Computed values

[PBEsol] Al4Ge2Y3 [P31m]: electronic DOS in a window of about ±0.4 eV centered on the Fermi energy = 0.408 states/eV per atom
[r2SCAN] CaGeIn [P63/mmc], Ca_In[0] defect, supercell of 36 atoms: electronic DOS in a window of about ±0.4 eV centered on the Fermi energy = 0.149 states/eV per atom
[r2SCAN] Mo7Ag [C2/m], neutral Mo-on-Ag antisite, 32-atom cell: electronic DOS in a window of about ±0.4 eV centered on the Fermi energy = 0.644 states/eV per atom
[PBEsol] N4RuTiZr2 [P21/m]: electronic DOS in a window of about ±0.4 eV centered on the Fermi energy = 0.266 states/eV per atom